Simulation summary

compound; system; theory; remark; result
CoSi2(111) without adsorbates, its outer trilayer consisting of one Co plane between two Si planes; "Cl atom (bonded to Zr, and to Si of the surface; one of 2 alike) of intact adsorbed ZrCl4, coverage 0.91 per nm²"; r2SCAN+rVV10; at best metastable, as a reacted form is lower; "bond length Cl-Zr 2.56 Å; bond length Cl-Si (to the surface) 2.31 Å; height above the adsorbate-free surface's top heavy atom 2.1 Å"
O-precovered Ru(0001) (0.25 ML, hcp sites, 2×2); Cl atom (bonded to Zr, and to 2 Ru of the surface) of intact adsorbed ZrCl4, coverage 0.99 per nm²; r2SCAN+rVV10; -; "bond length Cl-Zr 2.52 Å; shortest bond length Cl-Ru (to the surface) 2.69 Å; longest bond length Cl-Ru (to the surface) 2.70 Å; height above the adsorbate-free surface's top heavy atom 1.2 Å"
amorphous Al2O3 with a surface OH density of 7.2 nm⁻²; "Cl atom (bonded to Zr; one of 3 alike) of intact adsorbed ZrCl4, coverage 0.90 per nm²"; r2SCAN+rVV10; "one small patch, and a learned potential made the glass; the surface is metastable, as it has a lower form; a bond of the surface opens"; "bond length Cl-Zr 2.38 Å; height above the adsorbate-free surface's top heavy atom 2.4 Å"
bare Ir(111); Cl atom (bonded to Zr) of intact adsorbed ZrCl4, coverage 0.98 per nm²; r2SCAN+rVV10; -; "bond length Cl-Zr 2.35 Å; height above the adsorbate-free surface's top heavy atom 4.0 Å"
bare amorphous InGaZnO4; Cl atom (bonded to Zr, and to Zn of the surface) of intact adsorbed ZrCl4, coverage 0.86 per nm²; r2SCAN+rVV10; one small patch, and a learned potential made the glass; "bond length Cl-Zr 2.57 Å; bond length Cl-Zn (to the surface) 2.30 Å; height above the adsorbate-free surface's top heavy atom 0.6 Å"
low-cristobalite SiO2 (101) facet terminated by single silanols at 4.9/nm²; "Cl atom (bonded to Zr; accepting an H bond from O; one of 4 alike) of intact adsorbed ZrCl4, coverage 0.61 per nm²"; r2SCAN+rVV10; -; "bond length Cl-Zr 2.45 Å; hydrogen-bond length from H to its acceptor (accepted from O) 2.18 Å; height above the adsorbate-free surface's top heavy atom 1.2 Å"